Simulation summary

PET-OMat-S (machine-learned potential) run on rhombohedral ordered Sn₂.₅Si₀.₅N₄ (space group R3̄m) (remark: without LO-TO splitting) finished: highest zone-center phonon = 728 cm-1